First-principles data

| Formula | System | Functional | Remark | Result |
|---|---|---|---|---|
| amorphous InGaZnO4 | O atom (bonded to 2 In, 1 Ga and 1 Zn; 3.83 Å from the defect) at interstitial H (charge -1; as a hydroxyl; nearest metals Zn at 2.3 Å, Ga at 2.3 Å, Ga at 2.5 Å, Ga at 2.6 Å and Zn at 2.9 Å) | LAK on r2SCAN geometries | such values missed their lab check; a learned potential made the glass; it may ionize in a larger cell; metals trap two of the electrons, and in HSE06 such forms are almost never as stable as charge +1; the sign means little, as η is near 1 | electric quadrupole coupling constant C_Q of the O-17 nucleus 1.87 MHz |
| amorphous In-Ga mixed oxide with a molar In-to-Ga ratio of 1:2 | O atom (bonded to 1 In and 2 Ga at 1.85 to 2.08 Å), quenched, defect-free, sample ID 2 | r2SCAN with semicore states | such values missed their lab check; a learned potential made the glass | electric quadrupole coupling constant C_Q of the O-17 nucleus 5.24 MHz |
| amorphous In2O3 | O atom (bonded to 3 In at 2.07 to 2.15 Å), defect-free, quenched sample 4 | LAK on r2SCAN geometries | such values missed their lab check; a learned potential made the glass | electric quadrupole coupling constant C_Q of the O-17 nucleus 4.48 MHz |
| amorphous In-Ga-Zn oxide (In:Ga:Zn = 4:1:1) | O atom (bonded to 4 In; to 3 In without the defect; 2.35 Å from the defect) at interstitial H (charge -1; as a hydroxyl; nearest metals In at 2.4 Å, In at 2.5 Å, In at 2.8 Å, In at 2.9 Å and In at 2.9 Å) | DFT-r2SCAN | such values missed their lab check; a learned potential made the glass; it may ionize in a larger cell; metals trap two of the electrons, and in HSE06 such forms are almost never as stable as charge +1; includes a lasting rearrangement of the glass | electric quadrupole coupling constant C_Q of the O-17 nucleus -1.23 MHz; electric field gradient asymmetry parameter 0.38 |
| non-crystalline In–Ga–Zn oxide with [In]:[Ga]:[Zn] = 1:3:6 | O atom (bonded to 1 Ga and 2 Zn; to 1 Ga and 3 Zn without the defect; 3.70 Å from the defect) at an O vacancy holding two H (charge +2; as one H on metal and a hydroxyl; the missing O was bonded to 1 In, 1 Ga and 1 Zn; nearest metals Ga at 2.1 Å, Zn at 2.5 Å, In at 2.7 Å, Zn at 3.3 Å and Ga at 3.5 Å) | DFT-r2SCAN | such values missed their lab check; a learned potential made the glass | electric quadrupole coupling constant C_Q of the O-17 nucleus 4.29 MHz; electric field gradient asymmetry parameter 0.51 |
| amorphous In-Ga oxide (In:Ga = 3:1) | O atom (bonded to 1 In and 2 Ga at 1.84 to 2.18 Å), defect-free, quenched sample 3 | LAK on r2SCAN geometries | such values missed their lab check; a learned potential made the glass | electric quadrupole coupling constant C_Q of the O-17 nucleus 3.55 MHz |
| non-crystalline In–Ga–Zn oxide with [In]:[Ga]:[Zn] = 1:2:1 | O atom (bonded to 2 In and 1 Ga; to 2 In and 2 Ga without the defect; 3.34 Å from the defect) at an O vacancy (charge +2; the missing O was bonded to 1 In, 2 Ga and 1 Zn; nearest metals Ga at 2.4 Å, Zn at 2.5 Å, In at 2.5 Å, Ga at 2.8 Å and Ga at 3.6 Å) | HSE06 on r2SCAN geometries | such values missed their lab check; a learned potential made the glass | electric quadrupole coupling constant C_Q of the O-17 nucleus -1.93 MHz |
| non-crystalline In–Ga–Zn oxide with [In]:[Ga]:[Zn] = 1:3:2 | O atom (bonded to 1 Ga and 3 Zn at 1.90 to 2.02 Å), quenched, defect-free, sample ID 3 | DFT-r2SCAN | such values missed their lab check; a learned potential made the glass | electric quadrupole coupling constant C_Q of the O-17 nucleus 3.00 MHz; electric field gradient asymmetry parameter 0.89 |
| non-crystalline In–Ga–Zn oxide with [In]:[Ga]:[Zn] = 2:1:1 | O atom (bonded to 1 In, 1 Ga and 1 Zn; 2.66 Å from the defect) at interstitial H (charge -1; as a hydroxyl; nearest metals Zn at 2.4 Å, Ga at 2.9 Å, In at 2.9 Å, In at 2.9 Å and In at 3.0 Å) | DFT-r2SCAN | such values missed their lab check; a learned potential made the glass; it may ionize in a larger cell; metals trap two of the electrons, and in HSE06 such forms are almost never as stable as charge +1 | electric quadrupole coupling constant C_Q of the O-17 nucleus 5.61 MHz; electric field gradient asymmetry parameter 0.30 |
| non-crystalline In–Ga–Zn oxide with [In]:[Ga]:[Zn] = 3:1:2 | O atom (bonded to 4 In at 2.02 to 2.39 Å), quenched, defect-free, sample ID 3 | r2SCAN with semicore states | such values missed their lab check; a learned potential made the glass | electric quadrupole coupling constant C_Q of the O-17 nucleus 1.94 MHz |
| non-crystalline In–Ga–Zn oxide with [In]:[Ga]:[Zn] = 1:1:2 | O atom (bonded to 1 Ga and 2 Zn; to 1 In, 1 Ga and 2 Zn without the defect; 3.04 Å from the defect) at an O vacancy holding two H (charge +2; as one H on metal and a hydroxyl; the missing O was bonded to 3 In and 1 Zn; nearest metals Zn at 1.9 Å, In at 2.0 Å, In at 2.3 Å, In at 2.9 Å and Zn at 3.7 Å) | LAK on r2SCAN geometries | such values missed their lab check; a learned potential made the glass | electric quadrupole coupling constant C_Q of the O-17 nucleus 2.74 MHz |
| amorphous Ga2O3 | O atom (bonded to 3 Ga; 3.66 Å from the defect) at an O vacancy (charge 0; the missing O was bonded to 3 Ga; nearest metals Ga at 1.6 Å, Ga at 1.6 Å, Ga at 3.0 Å, Ga at 3.1 Å and Ga at 3.8 Å) | HSE06 on r2SCAN geometries | such values missed their lab check; a learned potential made the glass | electric quadrupole coupling constant C_Q of the O-17 nucleus 4.06 MHz |
| non-crystalline In–Ga–Zn oxide with [In]:[Ga]:[Zn] = 4:2:3 | O atom (bonded to 1 In and 3 Zn at 1.94 to 2.20 Å), quenched, defect-free, sample ID 1 | DFT-r2SCAN | such values missed their lab check; a learned potential made the glass | electric quadrupole coupling constant C_Q of the O-17 nucleus -2.25 MHz; electric field gradient asymmetry parameter 0.66 |
| amorphous Ga-Zn mixed oxide with a molar Ga-to-Zn ratio of 2:1 | O atom (bonded to 3 Ga; 2.55 Å from the defect) at an O vacancy holding two H (charge 0; as two H on metals; the missing O was bonded to 3 Ga; nearest metals Ga at 1.6 Å, Ga at 2.2 Å, Ga at 3.1 Å, Zn at 3.2 Å and Ga at 3.3 Å) | HSE06 on r2SCAN geometries | such values missed their lab check; a learned potential made the glass | electric quadrupole coupling constant C_Q of the O-17 nucleus 5.19 MHz |